{"formula": "interstitial O near the a-Al2O3/a-InGa3Zn2O8 interface", "case": "5.4 Å into the amorphous Al2O3 from interface 1, bonded to 1 Al + 1 O at charge 0, bonded to 3 Al at charge -2", "xc": "DFT (r2SCAN)", "remark": "one site in one model; a metastable level in HSE06; the same calculation in HSE06 missed its lab check", "transition level above valence band of amorphous InGa3Zn2O8 (0/-1) [eV]": 1.52, "transition level above valence band of amorphous InGa3Zn2O8 (-1/-2) [eV]": 0.50}